We ran SevenNet-l3i5 (machine-learned potential) on NaAcPb2Se4 (I-4m2) and found that its G_Hill is 20.33 GPa, its E_Hill is 52.02 GPa, its C11 is 90.67 GPa, its C12 is 13.63 GPa, its C13 is 13.83 GPa and its C33 is 89.42 GPa.